Computed values

At the DD-PBE0 + transition-state theory with r²SCAN prefactors level, interstitial H in amorphous In-Zn oxide (In:Zn = 1:2) (156-atom sample no. 1) (remark: a learned potential made the glass; the activation energy is too high, to judge by measurements) shows a diffusion activation energy of the defect (charge state +1, 100–400 °C) of 1.11 eV and a common logarithm of the pre-exponential diffusion constant D₀ in cm² s⁻¹, charge state +1, 100 to 400 °C of -1.4.
According to DFT-r2SCAN, B20 rhenium monosilicide (r2SCAN structure) has an average carrier speed at the Fermi level of 3.57 ×10⁵ m/s.
At the DFT-r2SCAN level, an In atom (bonded to 6 O at 2.07 to 2.33 Å) in a-In–Ga–Zn–O with cation ratio In:Ga:Zn = 2:1:1 (defect-free, quenched sample 2) (remark: such values missed their lab check, which had only other elements; a learned potential made the glass) shows a C_Q(¹¹⁵In) of 200 MHz and an asymmetry parameter of the nuclear quadrupole interaction of 0.63.
At the DFT-PBEsol level, the band of the rock of SiH2 bonded to Cl and Si (mixed with the motion of the slab's own bonds; one mode per cell) at the reacting site before the step SiH2Cl* → SiH* + HCl(g) (at two bonded surface atoms (Si-SiH2Cl and Si-H)) on otherwise hydrogen-terminated Si(110) surface (1.3 nm² cell) (remark: not checked against measurements) shows an infrared band strength per cell for out-of-plane polarisation of 0.0 km/mol.
At the DFT (LDA) level, CaTiO3 (perovskite, 8 f.u. cell, 4 Zr in place of Ti) (one quasi-random cell, stress-free, space group P1, pseudocubic axes a ≤ b ≤ c) (remark: the same calculation in r2SCAN+rVV10 missed its lab check; the cell is polar, so this may be a frozen ferroelectric's response) shows a frequency of the a-polarised soft phonon of 66 cm⁻¹, a frequency of the soft mode polarized along b of 66 cm⁻¹, an ω_soft (E ∥ c) of 211 cm⁻¹, a ratio of the soft-mode dielectric strength to the ionic permittivity along a of 0.41, a soft-mode fraction of the ionic dielectric tensor component ε_ion,bb of 0.11 and a soft-mode fraction of the ionic dielectric constant along c of 0.07.
According to r²SCAN+rVV10, the reconstructed clean β-Ga2O3(010) surface after adsorption of 15.3 HF molecules per nm² (1.37 nm² cell) (remark: a rebuilt layer, which a real surface needn't reach) has an average Bader charge, before surface modification, on surface O atoms that receive 1 added H of -1.31 e, a mean Bader charge of surface O bonded to 1 added H, after modification of -1.30 e, a mean O–Ga back-bond length before modification, for back bonds that stay intact, surface O bonded to 1 of the added H of 1.910 angstrom and a mean bond distance from surface O carrying 1 added H to its back-bonded Ga neighbors, intact bonds, after modification of 1.903 angstrom.
According to LAK + Landauer transport, the [1-10] Σ3 asymmetric tilt GB of face-centered cubic Ag, boundary plane (55-1)/(117) (remark: the same calculation in r2SCAN missed its lab check; a lower structure may exist) has an AR of 0.0998 fΩ m², an average electron reflection coefficient, incident from the (55-1) grain of 10.1 %, an average electron reflection coefficient, incident from the (117) grain of 6.12 % and an area-normalised Landauer conductance, G/A of 0.8118 ×10¹⁵ S/m².
At the rev-vdW-DF2 level, VO3 [C2/m] (remark: has imaginary modes; open d shells are described poorly without a U) shows a shortest O-O interatomic distance of 1.214 angstrom, a shortest oxygen-vanadium distance of 1.571 angstrom and a shortest V-V interatomic distance of 3.034 angstrom.